Calculated properties

Within HISS, the (112̄0) facet of Ba₂Pt₂Al in R3̄m, No. 166 (4.4 Å film) is found to have a theoretical energy gap of 0.0 eV.

Y₃RuNi₂ in P4/mmm, No. 123 was studied in GGA-PBEsol, where its near-Fermi-level density of states (DOS, window half-width ≈ 0.2 eV) equals 0.493 states/eV per atom, its polycrystalline shear modulus in the Voigt-Reuss-Hill approximation equals 43.83 GPa, its aggregate Young's modulus Y (VRH) equals 115.0 GPa, its C11 equals 184.4 GPa, its C12 equals 55.62 GPa and its C13 equals 69.36 GPa.

Within GGA-PBEsol, a neutral Mo vacancy (V(Mo)) (site 2 of 2) in Rb₂Mo₃As₃ in P6̄m2, No. 187 (32-atom cell) is found to have a near-Fermi-level density of states (DOS, window half-width ≈ 0.4 eV) of 0.456 states/eV per atom.

Substitutional Te on the Sb site (Te(Sb)) (site 3 of 4) in In₆PAsSb₄ in P1, No. 1 (1 in 8) was studied in r2SCAN+D3(BJ) (remark: doubtful: it includes the strain energy of another functional's geometry), where its substitution energy E_sub equals 0.0 eV.